DFT results

We ran HSE06 hybrid DFT on Ta in an interstitial position (Ta(i)) in zinc-blende boron phosphide (remark: a lower state may be missing; spin-orbit coupling matters here, and is left out; less sure for a partly filled d or f shell; a charge may not be stable; this method missed its lab check) and found that its transition level above valence band (+2/+1) is 0.13 eV and its transition level below conduction band (+2/+1) is 1.83 eV.
We ran r2SCAN with HSE06 band edges on Ge on Si's site in α-quartz SiO2 (space group P3221) (remark: an unsure finite-size correction; the host's gap may be too narrow) and found that its transition level above valence band (0/-2) is 6.58 eV and its transition level below conduction band (0/-2) is 1.21 eV.
We ran G0W0 from r2SCAN + r2SCAN relaxation energies on a B atom occupying an O lattice site (B(O)) in HfZrO4 (HZO) (space group No. 65) (Wyckoff 4j, CN = 2 (Hf) + 1 (Zr), ⟨d⟩ = 2.10 Å) (remark: an unsure finite-size correction; the host's gap may be too narrow; not converged with the cell's size; not checked against measurements) and found that its transition level above valence band (+5/+3) is 3.18 eV.
When Pb on Hf's site in monoclinic HfO2 (space group P21/c) is calculated with G0W0 from r2SCAN + r2SCAN relaxation energies (remark: spin-orbit coupling matters here, and is left out; the host's gap may be too narrow; the carriers probably lie mostly on the host's atoms; not converged with the cell's size; not checked against measurements), the transition level above valence band (0/-2) is 3.09 eV.